Computed values

[HSE06 hybrid DFT] antifluorite sodium sulfide [Fm3̄m]: theoretical Eg = 3.57 eV
[rev-vdW-DF2] Ge₅Sb₂Se₈ [Cm]: theoretical Eg = 0.12 eV
[HSE06 hybrid DFT] Sr₆Si₂NH [R3̄]: theoretical Eg = 1.03 eV
[HSE06 hybrid DFT] MgZn5O6 [P31m]: theoretical Eg = 2.94 eV
[r2SCAN+rVV10] Li2MgH4 [Imma]: theoretical Eg = 3.56 eV
[HSE06 hybrid DFT] CuSe₃Br [Pmna]: theoretical Eg = 1.83 eV; vs experiment: CuSe3Br (phase not stated): optical gap = 2.0 eV (single crystal, 298 K, approximate value, spectral reflectance)
[HSE06 hybrid DFT] Pb2BrF3 [C2/m]: theoretical Eg = 4.61 eV
[r2SCAN+U] Li₂CoO₂F [Cm]: theoretical Eg = 2.93 eV